Relaxed structures from a DFT study of SiHI2 adsorbed on Si-terminated PtSi(011) (axes b < a < c) precovered with 3.8 CH3 per nm²

They can include metastable forms and reference structures, such as a clean host or a free molecule. Learned potentials proposed many of the starting structures, and made any amorphous part.

A slab (C6H19I2Pt48Si49), relaxed in rev-vdW-DF2 with the first 48 atoms held:
124
Lattice="13.2958 0 0 -5.9615 11.8844 0 0 0 25" pbc="T T F"
Si 6.135 1.099 6
Si 12.101 1.52 6
Si 1.321 4.07 6
Si 7.286 4.491 6
Si -3.494 7.041 6
Si 2.472 7.462 6
Si 4.988 10.012 6
Si -2.342 10.433 6
Pt 3.877 0.831 6.859
Pt 8.06 2.352 6.859
Pt -0.938 3.802 6.859
Pt 3.245 5.323 6.859
Pt 7.544 6.773 6.859
Pt -1.569 8.294 6.859
Pt 2.729 9.744 6.859
Pt 6.912 11.265 6.859
Pt 10.164 0.376 7.21
Pt 1.167 1.826 7.21
Pt 5.35 3.347 7.21
Pt 9.648 4.797 7.21
Pt 0.535 6.318 7.21
Pt 4.834 7.768 7.21
Pt -4.279 9.289 7.21
Pt 0.019 10.739 7.21
Si 7.906 0.108 8.069
Si 10.422 2.658 8.069
Si 3.091 3.079 8.069
Si 5.607 5.629 8.069
Si -1.723 6.051 8.069
Si 0.793 8.601 8.069
Si 6.758 9.022 8.069
Si -4.021 11.572 8.069
Si 4.608 0.151 9.099
Si 7.124 2.701 9.099
Si -0.206 3.122 9.099
Si 2.31 5.672 9.099
Si 8.275 6.093 9.099
Si -2.505 8.643 9.099
Si 3.461 9.065 9.099
Si 5.977 11.615 9.099
Pt 0.567 0.984 9.958
Pt 4.866 2.433 9.958
Pt 9.049 3.955 9.958
Pt 0.051 5.405 9.958
Pt 4.234 6.926 9.958
Pt 8.533 8.376 9.958
Pt -0.58 9.897 9.958
Pt 3.719 11.347 9.958
Pt 6.938 0.471 10.262
Pt 11.181 1.954 10.287
Pt 2.124 3.444 10.265
Pt 6.371 4.928 10.267
Pt -2.691 6.414 10.265
Pt 1.542 7.903 10.26
Pt 5.795 9.384 10.267
Pt -3.264 10.869 10.267
Si 2.846 1.299 11.074
Si 8.937 1.642 11.079
Si -1.965 4.271 11.088
Si 4.129 4.611 11.074
Si 6.52 7.238 11.086
Si -0.699 7.584 11.113
Si 1.699 10.208 11.076
Si 7.79 10.557 11.087
Si -0.45 1.187 12.308
Si 5.498 1.631 12.287
Si 8.048 4.169 12.294
Si 0.694 4.584 12.29
Si 3.258 7.115 12.296
Si 9.194 7.565 12.307
Si -1.606 10.105 12.27
Si 4.381 10.528 12.291
Pt 0.909 6.887 13.021
Pt 3.555 0.402 13.149
Pt 10.505 0.948 13.104
Pt 1.534 2.385 13.055
Pt 5.697 3.928 13.063
Pt 10.03 5.37 13.069
Pt 5.227 8.324 13.07
Pt 2.429 9.296 13.147
Pt -3.939 9.874 13.053
Pt 0.367 11.318 13.053
Pt 7.812 1.887 13.155
Pt -1.258 3.368 13.172
Pt 3.015 4.823 13.153
Pt 7.238 6.337 13.164
Pt -1.799 7.833 13.231
Pt 6.683 10.783 13.177
Si 1.295 0.155 14.139
Si 3.8 2.689 14.133
Si 9.769 3.125 14.14
Si -1.002 5.676 14.131
Si 4.963 6.079 14.135
Si 7.487 8.63 14.14
Si 0.156 9.061 14.066
Si 2.626 11.603 14.063
C 0.95 0.385 15.983
C 4.147 2.435 15.977
C 9.392 3.364 15.979
H 0.325 4.811 16.041
C -0.562 5.456 15.953
C 4.528 6.281 15.96
H 8.939 7.92 16.005
C 7.928 8.352 15.955
H 3.467 6.556 16.061
H -0.133 0.426 16.169
H 5.226 2.542 16.165
H 8.314 3.264 16.17
H 1.403 1.323 16.334
H 3.837 1.433 16.304
H 9.708 4.368 16.298
H -0.334 6.437 16.399
H 5.13 7.079 16.418
H 7.225 7.659 16.437
Si 2.683 11.316 16.394
H -1.391 4.992 16.507
H 4.707 5.338 16.499
H 7.923 9.306 16.502
H 9.932 2.611 16.574
H 3.605 3.188 16.57
H -4.584 11.432 16.555
H 8.452 0.688 17.179
I 0.723 9.931 17.153
I 4.772 10.321 17.277

A slab (C6H19I2Pt48Si49), relaxed in rev-vdW-DF2 with the first 48 atoms held:
124
Lattice="13.2958 0 0 -5.9615 11.8844 0 0 0 25" pbc="T T F"
Si 6.135 1.099 6
Si 12.101 1.52 6
Si 1.321 4.07 6
Si 7.286 4.491 6
Si -3.494 7.041 6
Si 2.472 7.462 6
Si 4.988 10.012 6
Si -2.342 10.433 6
Pt 3.877 0.831 6.859
Pt 8.06 2.352 6.859
Pt -0.938 3.802 6.859
Pt 3.245 5.323 6.859
Pt 7.544 6.773 6.859
Pt -1.569 8.294 6.859
Pt 2.729 9.744 6.859
Pt 6.912 11.265 6.859
Pt 10.164 0.376 7.21
Pt 1.167 1.826 7.21
Pt 5.35 3.347 7.21
Pt 9.648 4.797 7.21
Pt 0.535 6.318 7.21
Pt 4.834 7.768 7.21
Pt -4.279 9.289 7.21
Pt 0.019 10.739 7.21
Si 7.906 0.108 8.069
Si 10.422 2.658 8.069
Si 3.091 3.079 8.069
Si 5.607 5.629 8.069
Si -1.723 6.051 8.069
Si 0.793 8.601 8.069
Si 6.758 9.022 8.069
Si -4.021 11.572 8.069
Si 4.608 0.151 9.099
Si 7.124 2.701 9.099
Si -0.206 3.122 9.099
Si 2.31 5.672 9.099
Si 8.275 6.093 9.099
Si -2.505 8.643 9.099
Si 3.461 9.065 9.099
Si 5.977 11.615 9.099
Pt 0.567 0.984 9.958
Pt 4.866 2.433 9.958
Pt 9.049 3.955 9.958
Pt 0.051 5.405 9.958
Pt 4.234 6.926 9.958
Pt 8.533 8.376 9.958
Pt -0.58 9.897 9.958
Pt 3.719 11.347 9.958
Pt 6.938 0.47 10.261
Pt 11.181 1.954 10.288
Pt 2.124 3.444 10.266
Pt 6.37 4.928 10.267
Pt -2.69 6.414 10.265
Pt 1.542 7.902 10.261
Pt 5.794 9.384 10.264
Pt -3.263 10.87 10.269
Si 2.844 1.3 11.075
Si 8.937 1.642 11.079
Si -1.964 4.271 11.088
Si 4.127 4.612 11.075
Si 6.519 7.238 11.085
Si -0.699 7.584 11.114
Si 1.7 10.208 11.076
Si 7.79 10.557 11.084
Si -0.448 1.189 12.308
Si 5.496 1.63 12.285
Si 8.05 4.169 12.294
Si 0.695 4.584 12.291
Si 3.257 7.114 12.299
Si 9.195 7.565 12.307
Si -1.608 10.106 12.271
Si 4.379 10.527 12.29
Pt 0.907 6.887 13.023
Pt 0.366 11.319 13.049
Pt 3.551 0.401 13.149
Pt 10.505 0.948 13.105
Pt 1.535 2.386 13.06
Pt 5.699 3.927 13.06
Pt 10.031 5.371 13.069
Pt 5.228 8.323 13.065
Pt 2.429 9.297 13.149
Pt -3.941 9.873 13.055
Pt 7.812 1.887 13.154
Pt -1.258 3.369 13.172
Pt 3.015 4.824 13.157
Pt 7.239 6.337 13.162
Pt -1.8 7.834 13.232
Pt 6.68 10.785 13.171
Si 1.293 0.15 14.14
Si 3.808 2.69 14.133
Si 9.768 3.125 14.14
Si -1.003 5.676 14.132
Si 4.967 6.072 14.136
Si 7.483 8.633 14.137
Si 0.155 9.064 14.065
Si 2.625 11.604 14.062
C 0.956 0.348 15.991
H 5.016 1.681 16.05
C 4.196 2.41 15.96
C 9.391 3.365 15.979
H 0.325 4.811 16.042
C -0.563 5.455 15.954
C 4.586 6.264 15.979
C 7.878 8.374 15.965
H 8.788 7.762 16.051
H 8.313 3.254 16.17
H 4.29 7.3 16.196
H 0.958 1.415 16.259
H 9.697 4.373 16.294
H 3.766 5.597 16.28
H 7.311 11.811 16.261
H 4.508 3.351 16.436
H -0.338 6.435 16.401
Si 2.654 11.336 16.395
H 3.317 2.014 16.489
H -1.393 4.989 16.506
H 7.049 7.859 16.472
H 8.055 9.341 16.458
H 9.939 2.62 16.575
H 5.481 6.018 16.572
H -4.22 11.716 16.566
I 0.659 9.992 17.139
H 8.434 0.716 17.171
I 4.71 10.306 17.322

A slab (C6H19I2Pt48Si49), relaxed in rev-vdW-DF2 with the first 48 atoms held:
124
Lattice="13.2958 0 0 -5.9615 11.8844 0 0 0 25" pbc="T T F"
Si 6.135 1.099 6
Si 12.101 1.52 6
Si 1.321 4.07 6
Si 7.286 4.491 6
Si -3.494 7.041 6
Si 2.472 7.462 6
Si 4.988 10.012 6
Si -2.342 10.433 6
Pt 3.877 0.831 6.859
Pt 8.06 2.352 6.859
Pt -0.938 3.802 6.859
Pt 3.245 5.323 6.859
Pt 7.544 6.773 6.859
Pt -1.569 8.294 6.859
Pt 2.729 9.744 6.859
Pt 6.912 11.265 6.859
Pt 10.164 0.376 7.21
Pt 1.167 1.826 7.21
Pt 5.35 3.347 7.21
Pt 9.648 4.797 7.21
Pt 0.535 6.318 7.21
Pt 4.834 7.768 7.21
Pt -4.279 9.289 7.21
Pt 0.019 10.739 7.21
Si 7.906 0.108 8.069
Si 10.422 2.658 8.069
Si 3.091 3.079 8.069
Si 5.607 5.629 8.069
Si -1.723 6.051 8.069
Si 0.793 8.601 8.069
Si 6.758 9.022 8.069
Si -4.021 11.572 8.069
Si 4.608 0.151 9.099
Si 7.124 2.701 9.099
Si -0.206 3.122 9.099
Si 2.31 5.672 9.099
Si 8.275 6.093 9.099
Si -2.505 8.643 9.099
Si 3.461 9.065 9.099
Si 5.977 11.615 9.099
Pt 0.567 0.984 9.958
Pt 4.866 2.433 9.958
Pt 9.049 3.955 9.958
Pt 0.051 5.405 9.958
Pt 4.234 6.926 9.958
Pt 8.533 8.376 9.958
Pt -0.58 9.897 9.958
Pt 3.719 11.347 9.958
Pt 6.939 0.47 10.266
Pt 11.186 1.957 10.268
Pt 2.126 3.438 10.27
Pt 6.359 4.934 10.254
Pt -2.687 6.417 10.267
Pt 1.553 7.9 10.267
Pt 5.79 9.383 10.272
Pt -3.26 10.872 10.276
Si 2.85 1.294 11.102
Si 8.946 1.638 11.076
Si -1.962 4.269 11.082
Si 4.111 4.62 11.103
Si 6.502 7.24 11.088
Si -0.69 7.589 11.083
Si 1.703 10.21 11.079
Si 7.794 10.553 11.08
Si -0.434 1.19 12.291
Si 5.517 1.605 12.276
Si 8.079 4.153 12.291
Si 0.705 4.596 12.297
Si 3.219 7.141 12.279
Si 9.187 7.571 12.297
Si -1.592 10.11 12.309
Si 4.363 10.528 12.304
Pt 5.738 3.925 12.984
Pt 0.872 6.903 13.048
Pt 10.517 0.95 13.065
Pt 1.534 2.395 13.073
Pt 10.04 5.362 13.066
Pt 7.244 6.337 13.146
Pt 5.198 8.333 13.11
Pt -3.936 9.88 13.082
Pt 0.394 11.297 13.062
Pt 3.568 0.406 13.203
Pt 7.836 1.857 13.155
Pt -1.246 3.369 13.159
Pt 3.008 4.864 13.218
Pt -1.804 7.818 13.167
Pt 2.413 9.313 13.156
Pt 6.674 10.782 13.156
Si 1.283 0.153 14.147
Si 3.817 2.718 14.085
Si 9.78 3.112 14.133
Si -1.004 5.668 14.138
Si 4.968 6.062 14.092
Si 7.469 8.641 14.13
Si 0.144 9.062 14.141
Si 2.659 11.607 14.139
C 0.788 0.416 15.948
H 6.428 2.116 15.892
H -0.297 0.592 16.006
C 9.367 3.355 15.958
C -0.653 5.427 15.984
C 7.78 8.336 15.965
C -0.239 9.253 15.975
C 2.96 11.392 15.996
Si 5.005 2.516 16.11
H 8.451 3.959 16.052
H 8.776 7.89 16.108
H -1.178 9.811 16.104
H -0.654 4.359 16.244
H 0.334 5.842 16.235
H 3.135 10.335 16.241
H 9.806 0.086 16.303
H 1.315 1.288 16.36
H 7.021 7.647 16.365
H 9.203 2.389 16.459
H 10.188 3.885 16.464
H -0.34 8.267 16.451
H 7.731 9.283 16.523
H 0.566 9.809 16.478
H -1.423 5.941 16.58
H -4.916 11.42 16.555
H 2.084 11.751 16.559
I 5.128 4.74 17.274
I 4.173 0.855 17.771

A slab (C6H19I2Pt48Si49), relaxed in rev-vdW-DF2 with the first 48 atoms held:
124
Lattice="13.2958 0 0 -5.9615 11.8844 0 0 0 25" pbc="T T F"
Si 6.135 1.099 6
Si 12.101 1.52 6
Si 1.321 4.07 6
Si 7.286 4.491 6
Si -3.494 7.041 6
Si 2.472 7.462 6
Si 4.988 10.012 6
Si -2.342 10.433 6
Pt 3.877 0.831 6.859
Pt 8.06 2.352 6.859
Pt -0.938 3.802 6.859
Pt 3.245 5.323 6.859
Pt 7.544 6.773 6.859
Pt -1.569 8.294 6.859
Pt 2.729 9.744 6.859
Pt 6.912 11.265 6.859
Pt 10.164 0.376 7.21
Pt 1.167 1.826 7.21
Pt 5.35 3.347 7.21
Pt 9.648 4.797 7.21
Pt 0.535 6.318 7.21
Pt 4.834 7.768 7.21
Pt -4.279 9.289 7.21
Pt 0.019 10.739 7.21
Si 7.906 0.108 8.069
Si 10.422 2.658 8.069
Si 3.091 3.079 8.069
Si 5.607 5.629 8.069
Si -1.723 6.051 8.069
Si 0.793 8.601 8.069
Si 6.758 9.022 8.069
Si -4.021 11.572 8.069
Si 4.608 0.151 9.099
Si 7.124 2.701 9.099
Si -0.206 3.122 9.099
Si 2.31 5.672 9.099
Si 8.275 6.093 9.099
Si -2.505 8.643 9.099
Si 3.461 9.065 9.099
Si 5.977 11.615 9.099
Pt 0.567 0.984 9.958
Pt 4.866 2.433 9.958
Pt 9.049 3.955 9.958
Pt 0.051 5.405 9.958
Pt 4.234 6.926 9.958
Pt 8.533 8.376 9.958
Pt -0.58 9.897 9.958
Pt 3.719 11.347 9.958
Pt 6.938 0.473 10.27
Pt 11.181 1.958 10.26
Pt 2.124 3.447 10.271
Pt 6.367 4.927 10.265
Pt -2.692 6.417 10.262
Pt 1.546 7.899 10.269
Pt 5.797 9.383 10.256
Pt -3.263 10.874 10.261
Si 2.847 1.3 11.08
Si 8.935 1.647 11.079
Si -1.967 4.272 11.073
Si 4.125 4.615 11.084
Si 6.519 7.237 11.116
Si -0.697 7.585 11.083
Si 1.699 10.211 11.08
Si 7.8 10.536 11.096
Si -0.447 1.194 12.296
Si 5.495 1.631 12.296
Si 8.024 4.183 12.302
Si 0.69 4.592 12.298
Si 3.209 7.132 12.286
Si 9.166 7.58 12.292
Si -1.599 10.111 12.294
Si 4.341 10.549 12.293
Pt 10.494 0.97 13.044
Pt 10.015 5.367 13.041
Pt 5.18 8.346 13.016
Pt 1.532 2.393 13.068
Pt -1.266 3.371 13.148
Pt 5.685 3.94 13.065
Pt 0.873 6.891 13.066
Pt -3.94 9.885 13.081
Pt 0.382 11.32 13.072
Pt 3.555 0.405 13.162
Pt 7.808 1.887 13.156
Pt 3.006 4.846 13.168
Pt 7.234 6.357 13.217
Pt -1.818 7.815 13.163
Pt 2.401 9.32 13.164
Pt 6.656 10.783 13.157
Si 1.278 0.155 14.133
Si 3.789 2.7 14.139
Si 9.755 3.129 14.122
Si -1.027 5.668 14.133
Si 4.955 6.104 14.131
Si 0.129 9.061 14.096
Si 2.646 11.631 14.131
Si 7.455 8.638 14.156
C 0.853 0.324 15.962
C 4.153 2.454 15.98
C 9.38 3.34 15.964
C -0.68 5.365 15.96
C 4.611 6.352 15.967
C 3.049 11.429 15.963
H -0.14 0.787 16.066
H 8.89 4.312 16.126
H -0.06 4.463 16.075
H 3.591 6.738 16.116
H 3.593 10.489 16.133
H 5.234 2.554 16.159
H 9.641 0.38 16.299
H 3.837 1.456 16.317
H 8.712 2.546 16.326
Si -0.435 9.523 16.341
H -0.14 6.216 16.4
H 5.331 7.076 16.378
H -5.123 11.216 16.436
H 1.592 0.957 16.475
H 10.314 3.311 16.544
H -1.626 5.229 16.505
H 4.716 5.399 16.506
H 3.619 3.215 16.57
H 2.127 11.411 16.565
H -0.401 10.98 16.679
I -2.72 8.747 16.941
I 1.215 8.467 17.886

A slab (C6H19I2Pt48Si49), relaxed in rev-vdW-DF2 with the first 48 atoms held:
124
Lattice="13.2958 0 0 -5.9615 11.8844 0 0 0 25" pbc="T T F"
Si 6.135 1.099 6
Si 12.101 1.52 6
Si 1.321 4.07 6
Si 7.286 4.491 6
Si -3.494 7.041 6
Si 2.472 7.462 6
Si 4.988 10.012 6
Si -2.342 10.433 6
Pt 3.877 0.831 6.859
Pt 8.06 2.352 6.859
Pt -0.938 3.802 6.859
Pt 3.245 5.323 6.859
Pt 7.544 6.773 6.859
Pt -1.569 8.294 6.859
Pt 2.729 9.744 6.859
Pt 6.912 11.265 6.859
Pt 10.164 0.376 7.21
Pt 1.167 1.826 7.21
Pt 5.35 3.347 7.21
Pt 9.648 4.797 7.21
Pt 0.535 6.318 7.21
Pt 4.834 7.768 7.21
Pt -4.279 9.289 7.21
Pt 0.019 10.739 7.21
Si 7.906 0.108 8.069
Si 10.422 2.658 8.069
Si 3.091 3.079 8.069
Si 5.607 5.629 8.069
Si -1.723 6.051 8.069
Si 0.793 8.601 8.069
Si 6.758 9.022 8.069
Si -4.021 11.572 8.069
Si 4.608 0.151 9.099
Si 7.124 2.701 9.099
Si -0.206 3.122 9.099
Si 2.31 5.672 9.099
Si 8.275 6.093 9.099
Si -2.505 8.643 9.099
Si 3.461 9.065 9.099
Si 5.977 11.615 9.099
Pt 0.567 0.984 9.958
Pt 4.866 2.433 9.958
Pt 9.049 3.955 9.958
Pt 0.051 5.405 9.958
Pt 4.234 6.926 9.958
Pt 8.533 8.376 9.958
Pt -0.58 9.897 9.958
Pt 3.719 11.347 9.958
Pt 6.947 0.469 10.254
Pt 11.179 1.955 10.273
Pt 2.122 3.449 10.268
Pt 6.367 4.932 10.267
Pt -2.69 6.418 10.276
Pt 1.547 7.898 10.27
Pt 5.792 9.387 10.267
Pt -3.265 10.87 10.266
Si 2.84 1.303 11.076
Si 8.944 1.631 11.088
Si -1.969 4.271 11.08
Si 4.122 4.617 11.082
Si 6.519 7.243 11.083
Si -0.695 7.584 11.102
Si 1.713 10.203 11.103
Si 7.79 10.557 11.079
Si -0.453 1.193 12.304
Si 5.477 1.656 12.29
Si 8.036 4.179 12.296
Si 0.684 4.602 12.291
Si 3.218 7.147 12.296
Si 9.177 7.566 12.309
Si -1.612 10.107 12.276
Si 4.367 10.536 12.279
Pt 5.206 8.332 13.048
Pt 0.362 11.345 12.984
Pt 10.505 0.954 13.11
Pt 7.804 1.888 13.145
Pt 1.522 2.398 13.065
Pt 5.679 3.951 13.066
Pt 10.022 5.369 13.083
Pt 0.879 6.902 13.073
Pt -3.948 9.874 13.062
Pt 3.534 0.408 13.155
Pt -1.263 3.372 13.157
Pt 2.996 4.854 13.159
Pt 7.223 6.35 13.167
Pt -1.811 7.827 13.203
Pt 2.426 9.326 13.218
Pt 6.669 10.79 13.156
Si 1.274 0.153 14.139
Si 3.785 2.709 14.133
Si 9.762 3.124 14.13
Si -1.012 5.672 14.147
Si 4.942 6.1 14.138
Si 7.461 8.649 14.141
Si 0.145 9.086 14.084
Si 2.617 11.615 14.093
C -0.546 5.347 15.946
H -1.569 11.146 15.885
C 0.949 0.327 15.996
H 5.123 1.867 16.047
C 4.189 2.444 15.957
C 9.341 3.266 15.963
H 0.125 4.476 15.995
C 4.567 6.309 15.983
C 7.799 8.397 15.977
H 8.46 3.912 16.095
H 8.67 7.738 16.11
Si -0.572 10.057 16.109
H 4.385 7.37 16.209
H 1.027 1.383 16.294
H 3.671 5.738 16.266
H 7.276 11.852 16.25
H 9.116 2.27 16.374
H -0.03 6.221 16.365
H 3.384 1.891 16.463
H 4.329 3.412 16.46
H 10.186 3.699 16.519
H 6.926 7.941 16.465
H 8.016 9.359 16.462
H -1.442 5.148 16.552
H 5.421 5.954 16.581
H -4.27 11.624 16.561
I 1.353 11.165 17.279
I -1.692 8.568 17.764
